Simulation summary

Q: What does WC give for CoCu2 (I4/mmm)?
A: The density of states within about 0.2 eV of the Fermi level is 0.814 states/eV per atom, the mean Fermi velocity is 3.565 10⁵ m/s, the spin polarisation near the Fermi level is -60.57 % and the largest spin moment on one atom is 1.604 μB.

Task: estimate the DFT-r2SCAN result for ordered Ge0.375Si0.625 (R3m).
Answer: formation energy 0.01 eV/atom

Task: estimate the WC result for Sr3P4 (Fdd2) (remark: doubtful: it includes the strain energy of another functional's geometry).
Answer: formation energy -1.08 eV/atom

Task: estimate the DFT-PBE result for HfNbSe4 (P2/m) (remark: doubtful: it includes the strain energy of another functional's geometry).
Answer: formation energy -1.03 eV/atom

Task: estimate the MACE-MPA-0 (machine-learned potential) result for ordered Ge0.25Si0.75 (C2) ((001) biaxial strain, ε_∥ = -4.5%, ε_⊥ = 0).
Answer: lowest optical phonon at the zone centre (negative if imaginary) 64.39 cm⁻¹

Task: estimate the DFT-PBEsol result for TiFePd3Ni3 (P-4m2) (on the lattice of MnFePd3Ni3).
Answer: net magnetic moment 0.62 μB/atom

Task: estimate the DFT-PBE result for ordered Ga0.75Al0.25P0.25Sb0.75 (Cm).
Answer: volume 27.6 Å³/atom

Q: What does SCAN give for MgCdAsCl (P-6m2)?
A: The volume is 25.1 Å³/atom.

Task: estimate the PET-MAD-S 1.6 (machine-learned potential) result for ScHgGe (F-43m).
Answer: volume 22.4 Å³/atom

Task: estimate the DFT-PBEsol result for GaVO4 (Cmmm).
Answer: density 5.188 g/cm³, mean distance to the nearest neighbour 1.875 Å, lattice constant a 6.288 Å, lattice constant b 6.586 Å, lattice constant c 2.854 Å and mean distance from the Ga site to its 6 nearest neighbours 1.971 Å

Task: estimate the DFT-r2SCAN result for WMn3Zn4 (P4/mmm).
Answer: net magnetic moment 1.31 μB/atom

Task: estimate the r2SCAN+D3(BJ) result for alpha-Bi2SeO5 (Aem2) (+1.5% uniaxial strain parallel to [001]).
Answer: calculated smallest direct gap 3.225 eV

Task: estimate the DFT-PBE result for Cs2CuAlBr6 (P4/mmm).
Answer: formation energy -1.24 eV/atom

Task: estimate the DFT-PBEsol result for Mg6S2Se3Te (P3m1).
Answer: formation energy -1.19 eV/atom

Task: estimate the DFT-PBE result for ordered Sr0.5Ca0.5Zn2Bi2 (P2/m).
Answer: calculated band gap 0.00 eV

Task: estimate the GLLB-SC result for monoclinic LiYO2 ((001)-plane biaxial strain: -1.2%).
Answer: mean electron effective mass 0.54 m_e